Simulation summary

Q: What does r2SCAN+U give for GdNiO3 [R-3c, no. 167]?
A: The ε″ (interband, 3 eV) is 2.2 and the ε″ (interband, 5 eV) is 2.1.